Simulation summary

[HSE06-D3(BJ)//r2SCAN+rVV10] Si(100)-(2×1):Cl with one Cl per dimer atom, etch step (*Si)2(*SiCl)Si• + CF3I(g) → (*Si)2(*SiCl)SiI + CF3(g) (the dangling bond taking I from CF3I), 1.18 nm² cell (remark: this method missed its lab check on barriers; no saddle was found; semilocal DFT tends to lower or remove radicals' barriers): overall barrier (largest rise from any state to a later one, desorption included) = 0.11 eV